Calculated properties

r2SCAN gives cubic RbAu (space group Pm-3m, cubic) a static dielectric constant of 8.5.